Calculated properties

* thermal ALD of CoSi2 on Co/Si-terminated CoSi2(110) using Co(CO)3(NO), Si2Cl6 and H2 in sequence, doses: 10 Pa for 2 s then 100 Pa for 10 s then 100 Pa for 10 s, with 5 s purges: a mean-field microkinetic model on rev-vdW-DF2 (worse than guessing on published processes) (remark: this model missed its lab check; the model has no sink for the precursor's carbon, so any that stays limits growth; saturation is unsure, as dense layers rebuild the surface; no growth of CoSi2, with solid Si3N4 favoured; that may be false, as this functional puts deposition too far uphill) net GPC (Co, 100 °C) 0.00 atoms/nm², net GPC (Si, 100 °C) 0.00 atoms/nm², net GPC (Co, 200 °C) 0.00 atoms/nm², net GPC (Si, 200 °C) 0.039 atoms/nm², net GPC (Co, 300 °C) 0.022 atoms/nm², net GPC (Si, 300 °C) 0.044 atoms/nm²